First-principles data

compound, symmetry, system, theory, remark, result
HfZrO4, "Pc, No. 7", "defect pair of hafnium-site tantalum and hafnium-site yttrium (Ta_Hf–Y_Hf), polar orthorhombic phase, Hf and Zr in alternate (001) planes, charge +1, spin 1/2, about C1 symmetry, nucleus: O with 2 Hf at 2.12 to 2.21 Å, 1 Zr at 2.28 Å and 1 O at 2.33 Å, with the most spin", HSE06, "a lower, rearranged state exists", net p spin on the atom (in its PAW sphere) 0.478 electrons
β-SiC, -, "silicon-site magnesium (Mg_Si), spin-polarized, total moment 2 μB at charge state 0 and 1 μB at charge state -1", HISS, such values missed their lab check, vertical emission energy if radiative (electron capture at charge 0) 1.25 eV; vertical photoionization energy (electron release from charge -1) 2.14 eV; vertical emission energy if radiative (hole capture at charge -1) 0.62 eV; vertical photoionization energy (hole release from charge 0) 1.50 eV
"bare NiSi(010), in the setting Pnma, whose b is the shortest axis", -, "O atom (bonded to C and Ti) of intact adsorbed Ti(OiPr)4, coverage 0.44 per nm²", PBEsol ΔSCF on r2SCAN+rVV10 geometries, "its lab check passed, but had no case like this; the thin slab distorts; the surface is metastable, as it has a lower form; partly dissociated, with a bond stretched by over 18%", "core-level O 1s binding energy (from the Fermi level, calibrated to one measured line) 531.88 eV"
hydroxyl-terminated wurtzite ZnO(0001) with bridging OH at a surface density of 5.6 nm⁻², -, "In atom (in C6H15InN; bonded to 2 C, and to 2 O of the surface) of the adsorbed product of the step O-H* + InMe2(dmp) → O-InMe(dmp)* + CH4 (dmp = 3-dimethylaminopropyl), surface coverage 0.92 nm⁻²", PBEsol ΔSCF on r2SCAN+rVV10 geometries, "its lab check passed, but had no case like this; the slab has an unscreened polarization field; the slab's own field lowers the top's lines by roughly 0.2 eV against the substrate's; its calibration, in a metal, may not carry over; the product may have lower forms", "core-level In 3d5/2 binding energy (from the vacuum level of the adsorbate-free surface, calibrated to one measured line) 447.35 eV"
Rh, "Fm-3m, No. 225", "surface step with line direction [1-10] on the (110) plane, no reconstruction, monolayer-high, from the (7 7 -1) vicinal surface with 13.2 Å wide terraces", r2SCAN+rVV10 on rescaled PBEsol geometries, "run without spin, though a magnetic state lies lower; rough, as it depends on the slab's thickness; such dipoles came out smaller than the few measured ones", step dipole moment per period (positive if it lowers the work function) -0.070 D
amorphous indium gallium zinc oxide with an atomic ratio of In:Ga:Zn = 5:1:6, -, "O atom (bonded to 1 In and 3 Zn; 3.60 Å from the defect) at interstitial H (charge -1; as a hydroxyl; nearest metals Zn at 2.3 Å, Zn at 2.4 Å, Zn at 2.5 Å, In at 2.5 Å and Zn at 2.8 Å)", LAK on r2SCAN geometries, "such values missed their lab check; a learned potential made the glass; it may ionize in a larger cell; metals trap two of the electrons, and in HSE06 such forms are almost never as stable as charge +1", quadrupole coupling C_Q of ¹⁷O 1.82 MHz
o-HfO2, "Pca21, No. 29", "hafnium-site tantalum (Ta_Hf), charge -1, spin 1, about C1 symmetry, nucleus: Ta with 7 O at 2.12 to 2.31 Å, part of the defect and with the most spin", DD-PBE0 on HSE06 geometries, the electron may be partly the host's own, net spin on the atom (in its Voronoi cell) 1.314 electrons
bare alpha-Al2O3 (1-102), -, "surface Al atom (bonded to 5 O, and to Cl of the adsorbate; 0.3 Å below the adsorbate-free surface's top heavy atom) beside intact adsorbed SiMe3Cl, surface coverage 0.82 nm⁻²", HSE06 ΔSCF on r2SCAN+rVV10 geometries, "its lab check passed, but had no case like this; its calibration, in a metal, may not carry over; at best metastable, as a reacted form is lower", "core-level Al 2p3/2 binding energy (from the vacuum level of the adsorbate-free surface, calibrated to one measured line) 79.32 eV"
cubic BN (F-43m) with Ge on 3.12% of the N sites (2.7×10²¹ cm⁻³), -, "periodic array of neutral dopants, at the undoped r2SCAN lattice, site symmetry 3m, no spin-orbit coupling", TASK on r2SCAN geometries, "not checked against measurements; another form is close in energy, and other methods may prefer it", shift on doping of the lowest level into which the conduction band edge splits (minority spin) -0.083 eV; spectral weight of the lowest level into which the conduction band edge splits (minority spin) 31 %; shift on doping of the second-lowest level into which the conduction band edge splits (minority spin) 0.108 eV; spectral weight of the second-lowest level into which the conduction band edge splits (minority spin) 65 %
amorphous indium gallium zinc oxide with an atomic ratio of In:Ga:Zn = 2:3:1, -, "O atom (bonded to 1 In, 1 Ga and 1 Zn at 1.85 to 2.11 Å), sample 7, generated by quenching, no defect introduced", r2SCAN, such values missed their lab check; a learned potential made the glass, quadrupole coupling C_Q of ¹⁷O 3.91 MHz; field-gradient asymmetry η 0.47
Al(EtCp)Cl2 adsorbed on Al-terminated NiAl(100), -, -, optB88-vdW//rev-vdW-DF2, "the same calculation in rev-vdW-DF2 missed its lab check on binding energies; an adsorbate's ring lies on the surface, and has nearly left its metal", harmonic free energy of adsorption at 10 Pa (200 °C) -2.02 eV; harmonic free energy of adsorption at 10 Pa (300 °C) -1.72 eV; harmonic free energy of adsorption at 10 Pa (400 °C) -1.43 eV
α-cristobalite SiO2(101) surface with 4.9 single silanol groups per nm², -, "band of the rock of CH3 bonded to N (mixed with the antisymmetric deformation of CH3 bonded to N; the highest in wavenumber of 3 such; one mode per cell) at the reacting site before the step O-Hf(C5H5)(NMe2)(OH)* + H2O → O-Hf(C5H5)(OH)2* + HNMe2 (earlier: HfCp(NMe2)3 binds at O-H and loses NMe2 as HNMe2, then H2O replaces the grafted group's NMe2 with OH, releasing HNMe2), A_cell = 1.6 nm²", PBEsol, "not checked against measurements; rough, from few k-points", "infrared intensity (per cell, summed over both in-plane directions) 26 km/mol"
InGaZnO4, "P2/m, No. 10", "gallium-site osmium (Os_Ga), Ga and Zn ordered in rows, charge 0, spin 3/2, about Cs symmetry, nucleus: Ga with 5 O at 1.92 to 2.00 Å, 3.19 Å from the atom with the most spin", HSE06, the isotropic part lacks core polarization, isotropic ⁶⁹Ga hyperfine coupling a -17.7 MHz; axial ⁶⁹Ga hyperfine coupling b (A∥ = a + 2b) 0.33 MHz
intermediate in the gas-phase formation of PtH4F2 and SiH3F from PtH3F3 and SiH4 via ligand exchange, -, "triplet, whose only reacting bonds are the old Pt-F and the new Si-F", ωB97X-D3(BJ), -, Pt-F distance (bond that the reaction breaks) 2.33 Å; Pt-F Mayer bond order (bond that the reaction breaks) 0.09; Si-H distance (bond that the reaction breaks) 4.92 Å; Si-H Mayer bond order (bond that the reaction breaks) 0.00; Pt-H distance (bond that the reaction forms) 3.77 Å; Pt-H Mayer bond order (bond that the reaction forms) 0.00
perovskite-phase BaZrO3 with 1 magnesium substituted for zirconium and 1 oxygen vacancy for every 8 formula units, -, "stress-free P4mm structure, most stable ordering found, pseudocubic frame with a ≤ b ≤ c", r2SCAN+rVV10, this method missed its lab check; functionals disagree on whether it's polar; its symmetry isn't settled, soft-mode frequency along a 117 cm-1; soft-mode frequency along b 117 cm-1; soft-mode frequency along c 87 cm-1; soft-mode share of the ionic permittivity along a 0.13; soft-mode share of the ionic permittivity along b 0.13; soft-mode share of the ionic permittivity along c 0.25
bixbyite In2O3, -, "defect pair of indium-site hafnium and oxygen-site nitrogen (Hf_In–N_O), lowest-energy configuration for each charge state", r2SCAN, the pair may not be bound; not checked against measurements, "relaxation volume (charge +2, Fermi level at the valence band top) 3.8 Å³; relaxation volume (charge +2, Fermi level at the conduction band bottom) 14.6 Å³; slope of the formation energy with tensile biaxial strain in the (001) plane (charge +2, Fermi level at the valence band top, minimum over orientations) -101 meV/%; slope of the formation energy with tensile biaxial strain in the (001) plane (charge +2, Fermi level at the valence band top, maximum over orientations) 40 meV/%; slope of the formation energy with tensile strain under uniaxial stress along [110] (charge +2, Fermi level at the valence band top, minimum over orientations) -44 meV/%; slope of the formation energy with tensile strain under uniaxial stress along [110] (charge +2, Fermi level at the valence band top, maximum over orientations) 37 meV/%"
a (111) superlattice of rock-salt MgO and ZnO, -, "2 and 1 cation planes in turn, stress-free, space group P-3m1, pseudocubic axes a ≤ b ≤ c, single domain at 0 K and fixed strain", LDA, "not checked against measurements; r2SCAN+rVV10 misses the rise in permittivity seen in real (Be,Mg)O films", lowest principal static permittivity 11.9; middle principal static permittivity 13.8; highest principal static permittivity 13.8
SiO2 film on (11-20)-oriented 4H-SiC, -, C atom (bonded to 3 Si at 1.77 to 1.78 Å; 2.1 Å from the defect's centre; 5.5 Å into the 4H-SiC from the interface) at a Si vacancy (charge -3; spin moment 1 μB; 3.8 Å into the 4H-SiC from the interface) in a stack, r2SCAN ΔSCF on HSE06 geometries, atoms' shifts narrowly missed their lab check; one small model of the interface; the mean of any spin-split line, core-level C 1s binding-energy shift (relative to the same atom without the defect) -3.08 eV
GaP, "F-43m, No. 216", "V_Ga at the P core of the 30° Shockley partial dislocation, Burgers vector 1/6⟨112⟩, line along ⟨110⟩, glide plane (111), core structure: glide set, with its core atoms paired along the line, one defect per 15.4 Å of line", r2SCAN, "not checked against measurements; includes the potential of a charged line, which depends on the cell; a neighbour fills the vacancy at the core or in the bulk", "transition level above the bulk valence band (+1/-1, at the core) 0.58 eV; transition level above the bulk valence band (-1/-2, at the core) 0.71 eV"
"TiN(111) capped by a complete O layer occupying the sites the next N layer would take, one O in three bearing H", -, "band of the antisymmetric Si-C stretch of CH3 bonded to Si (mixed with the rock of CH3 bonded to Si; 2 modes per cell) at the reacting site after the step O-H* + SiMe3(NMe2) → O-SiMe3* + HNMe2, A_cell = 0.9 nm²", r2SCAN+rVV10, an idealized termination; the product may have lower forms, mean length of the stretching bonds 1.861 Å; Cartesian force constant between the bond's two atoms (along the bond) 14.9 eV/Å²; share of the named motion in the band 54 %
amorphous In-Ga oxide (In:Ga = 2:1), -, "O atom (bonded to 3 In and 1 Ga; to 2 In and 1 Ga without the defect; 3.69 Å from the defect) at interstitial H (charge +1; as a hydroxyl; nearest metals In at 2.3 Å, Ga at 2.4 Å, Ga at 2.7 Å, In at 3.0 Å and In at 3.2 Å)", r2SCAN, "not checked against measurements; a learned potential made the glass; without the cell's charged background, about 0.2 eV higher per unit of positive charge; with the core hole its sign may differ", initial-state O 1s binding-energy shift (relative to its element's mean in the defect-free film) 0.40 eV; initial-state O 1s binding-energy shift (relative to the same atom without the defect) 0.47 eV
a 3-atom Fe cluster on bare β-Si3N4(0001), -, unreacted with the surface, PBEsol, "the same calculation in r2SCAN+rVV10 missed its lab check; an atom lies within the surface; the surface is metastable, as it has a lower form", energy of the heaped or upright form less the flat-lying form 1.36 eV
product complex (PC) of the gas-phase silylation reaction Mo(N(CH3)2)4 + SiH2Cl2 → Mo(N(CH3)2)3(SiHCl2) + HN(CH3)2, -, singlet spin state, ωB97X-D3(BJ), -, entropy at 298 K and 1 bar relative to the separated reactants -186.4 J/(mol K); total Hirshfeld charge on the first reactant's atoms 0.18 e
"AlEt3 adsorbed on GaN(0001), with OH on three in four of the top Ga atoms and H2O on the rest", -, molecularly adsorbed at 0.95 per nm², r2SCAN+rVV10, "the slab has an unscreened polarization field; the surface is metastable, as it has a lower form; at best metastable, as a reacted form is lower in r2SCAN+rVV10", deformation energy of the surface 0.49 eV; deformation energy of the adsorbate 0.85 eV; interaction energy of the deformed adsorbate and surface -2.67 eV; nonlocal dispersion term of the adsorption energy -0.54 eV
SiHMe3 adsorbed on bare Al(111), -, "coverage 0.91 per nm², intact", rev-vdW-DF2, the same calculation in r2SCAN+rVV10 missed its lab check, adsorption energy (negative if bound) -0.41 eV
A-La2O3, -, "defect pair of oxygen-site fluorine and an oxygen vacancy (F_O–V_O), charge -3, spin 1, on the O site with 6 La at a mean 2.73 Å and the O site with 4 La at a mean 2.39 Å, about C1 symmetry, nucleus: La with 6 O at 2.41 to 3.16 Å, 3.75 Å from the atom with the most spin", r2SCAN on HSE06 geometries, the ground state is unsure, net spin on the atom (in its Voronoi cell) 0.241 electrons
"Pca2₁ Hf0.5Zr0.5O2 with 6.25% Lu on cation sites, compensated by vacancies on 1.56% of O sites", -, "(111) layer under equibiaxial strain of +2%, one Hf15Zr15Lu2O63 special quasi-random cell, domain-wall-free switching through Pbcm with oxygen displaced across the cation layers", HSE06 on r2SCAN+rVV10 geometries, -, computed band gap (at the transition state) 4.89 eV
diffusion of the interstitial C along the Σ5 (310)[001] symmetric tilt grain boundary in fluorite NiSi2, -, -, RPBE, not checked against measurements, segregation energy from the same defect in bulk NiSi2 (negative if bound) -2.02 eV
"Si(110), with one H on each top Si atom", -, "etch step (*Si)(*SiH)SiBr2 + Br2(g) → (*Si)SiBr3 + *SiHBr (Br2 breaking the Si-Si chain bond; once the site has reacted with 1 HBr), 1.25 nm² cell", r2SCAN+rVV10, "a ligand bridges two atoms, which the equation doesn't show; its k-points omit Γ, so the gap may be too wide", "highest occupied level of the slab (after the step, with any gaseous product gone, relative to vacuum) -5.65 eV; lowest unoccupied level of the slab (after the step, with any gaseous product gone, relative to vacuum) -4.30 eV"
additional phosphorus atom in the amorphous Ru37Ta37N26 matrix, -, "relaxation started from the biggest holes in the network, averaged over sites", r2SCAN, a learned potential made the glass, Bader charge of P (at rest) -1.01 e; Bader volume of P (at rest) 17.2 Å³; magnetic moment of P (at rest) 0 μB; distance from P to its nearest atom (at rest) 2.34 Å
ZnTe, -, "zinc-site antimony (Sb_Zn), lowest-energy configuration for each charge state", DD-r2SCAN, not checked against measurements, "isotropic principal value of the elastic dipole (positive if it expands the crystal) (charge +2, Fermi level at the valence band top) 9.9 eV"
the reaction Si2Cl6* → SiCl2SiCl3* + Cl* on Si-terminated CoSi2(111) precovered with 2.7 Me-amd per nm², -, "1.49 nm² cell, Me-amd: N,N'-dimethylacetamidinate", optB88-vdW//rev-vdW-DF2, "the same calculation in rev-vdW-DF2 missed its lab check on clean surfaces' barriers; the layer has a lower arrangement that the search missed; the barrier may be too low, as DFT didn't follow the whole path", activation barrier from the adsorbed reactant 0.18 eV; energy of the transition state relative to the gas-phase reactant -0.61 eV